With r²SCAN, we obtain for Hf2Ti4NiSb in Pm an average distance from the Ni site to its 12 nearest neighbors of 2.884 Å.
Calculations on intermetallic Fe$_3$CoNi$_4$ in C2/m with GGA-PBEsol yield an average distance from the Ni site to its 12 nearest neighbors of 2.472 Å.
With r²SCAN, we obtain for intermetallic AlNi$_7$ in P2/m an average distance from the Ni site to its 12 nearest neighbors of 2.483 Å.
With r²SCAN, we obtain for NiCu4Ag2In2 in C2/m an average distance from the Ni site to its 12 nearest neighbors of 2.751 Å.
With GGA-PBEsol, we obtain for intermetallic CoFe$_8$Ni$_3$ in P2/m an average distance from the Ni site to its 12 nearest neighbors of 2.537 Å.
Calculations on intermetallic Pt$_3$AgNi$_4$ in P2/m with GGA-PBEsol yield an average distance from the Ni site to its 12 nearest neighbors of 2.609 Å.